Compound; Space group; Case; Functional; Remark; N2 dissociation barrier relative to the adsorbed molecule at the r2SCAN level [eV]; ETS(N2 dissociation, r²SCAN) [eV]; r2SCAN final-state (FS) energy of N2 split into neighbouring adsorbates [eV]
tetragonal intermetallic CaNi8Zn4; I4/mmm, tetragonal; (100) facet; r2SCAN; on the Zn side of (100), next to Ni; 1.41; 0.83; -0.69